Simulation summary

Calculations on MgSc2Fe (P4/mmm) (+2% biaxial strain in the (001) plane) with TM yield a mean density of states in a window of roughly ±0.2 eV centred on EF of 0.445 states/eV per atom and an avg. in-plane stress (+ = tension) of 2.917 GPa. With r²SCAN, we obtain for hexagonal Nb6FeBi2 (P-62m) a calculated energy gap of 0.0 eV. Calculations on V2PdAgS4 (P312) with r²SCAN yield an enthalpy of formation of -0.8 eV atom⁻¹. With PET-MAD-S 1.6 (machine-learned potential), we obtain for tetragonal La2Ir4GeSn3 (P-4m2) an enthalpy of formation of -0.7 eV atom⁻¹. Calculations on rhombohedral Ti2SiN (R-3m) with r²SCAN yield a mean density of states in a window of roughly ±0.2 eV centred on EF of 0.645 states/eV per atom and an average vF of 4.246 10⁵ m/s. With LAK, we obtain for trigonal NbSn2S4Se2 (P3m1) a calculated energy gap of 0.0 eV. With r²SCANh, we obtain for rhombohedral SnBi2HfO6 (R3) a calculated Eg^dir of 2.895 eV. Calculations on ullmannite-type IrBiSe (+0.8% uniaxial deformation along [111]) with GGA-PBEsol yield a reciprocal of the direction-averaged inverse hole effective mass of 0.338 m_e, an elastic strain energy of 0.664 meV per atom and an applied uniaxial stress (σ > 0 for tension) of 1.312 GPa. Calculations on orthorhombic Cu2HgSiTe4 (Pmn2_1) with r²SCAN yield an enthalpy of formation of -0.1 eV atom⁻¹. Calculations on rhombohedral CuSiPS (R3m) with r²SCAN yield a strong-absorption edge at α = 10 × 10⁴ cm⁻¹ of 2.158 eV, a reflectivity at 589 nm of 31.12 %, a real part of the complex refractive index at 589 nm of 3.462, an imaginary refractive index (589 nm) of 0.440, a real part of the complex refractive index at 193 nm of 2.240 and an imaginary refractive index (193 nm) of 2.223. Calculations on ZrPt2Ni (I4/mmm) with rev-vdW-DF2 yield a mean density of states in a window of roughly ±0.2 eV centred on EF of 0.541 states/eV per atom and an average vF of 3.575 10⁵ m/s. With GGA-PBEsol, we obtain for cubic PtN2 (platinum pernitride) (Pa-3) (+1.5% strain along [001], no Poisson relaxation) a calculated Eg^dir of 1.638 eV.